Calculated properties

Crystal	Space group	Case	Theory	Result
Ag2Ni3NbO8	R-3m, No. 166	-	r2SCAN meta-GGA	magnetic moment 0.2 μB per atom
ordered Na0.5Li0.5Si	Imm2, No. 44	-	DFT (PBE)	lattice constant a 4.609 Å; lattice constant b 6.949 Å; lattice constant c 6.621 Å; density 1.348 g/cm³; mean distance to the nearest neighbour 2.534 Å; shortest distance from Na to its first shell of neighbours 2.899 Å
Zn3In2Te6	P3m1, No. 156	-	PBE+D3(BJ)	lowest optical phonon at the zone centre (negative if imaginary) 14.73 cm⁻¹
SiO2	P6222	+1% uniaxial strain along [11-20]	Vashishta (force field)	energy relative to the unstrained cell 0.296 meV/atom; uniaxial stress, positive in tension 0.672 GPa